Calculations on ZrO2 (Pca2₁) doped with Ce at 12.5% of the cation sublattice ((111) film, biaxial strain ε = -2%, one Zr28Ce4O64 quasirandom cell, lowest-lying unconstrained +P to −P path found, 32 f.u.) with HSE06 on r²SCAN+rVV10 geometries yield a computed VBM–CBM gap (at the transition state) of 3.97 eV. With DD-PBE0 on HSE06 geometries, we obtain for the N_O–N_O center in zircon-type ZrSiO4 (charge +1, spin 1/2, about C1 symmetry, nucleus: Zr with 6 O at 2.06 to 2.42 Å and 2 N at 2.16 to 2.25 Å, 2.16 Å from the atom with the most spin) (remark: a lower, rearranged state exists) a quadrupolar coupling constant of ⁹¹Zr of -33.9 MHz and a net spin within the atom's Voronoi cell of 0.007 electrons. Calculations on a Si vacancy near the interface of SiO2 on relaxed Si0.5Ge0.5(001) (1.8 Å into the Si0.5Ge0.5 from interface 2, at a site bonded to 1 Ge + 1 O + 2 Si) with r2SCAN (remark: one site in one model; one charge is only metastable; the defect moves or rebonds away from this site; includes a wider rearrangement of the stack; the same calculation in HSE06 missed its lab check) yield an E(+2/+1) − EV, with EV of Si0.5Ge0.5 of -0.48 eV. Calculations on the product complex of the gas-phase ligand exchange PtH(MeCp)(CH3)2 + AlH3 → PtH2(MeCp)(CH3) + AlH2(CH3) (total electron spin 0) with ωB97X-D3(BJ) yield a S_rel (298 K, 1 bar, separated reactants as zero) of -157.7 J/(mol K), a r(Pt–Al) for the extra bond linking the two reactants of 2.80 Å, a Mayer bond order of the extra platinum–aluminum bond connecting the two reactant fragments of 0.31 and a sum of Hirshfeld atomic charges Σq over the fragment from reactant 1 of 0.12 e.